Simulation summary

1. a-TiO2 (4.1 OH/nm²), tricarbonyl(2,3-dimethylbutadiene)ruthenium adsorbed, in-plane cell area 1.46 nm², pressure of the gas 10 Pa: transition-state theory on rev-vdW-DF2//r²SCAN+rVV10 (remark: not checked against measurements; one patch of a glass that a learned potential made) log10 θeq of the intact molecule at 250 °C, neglecting reactions -7.3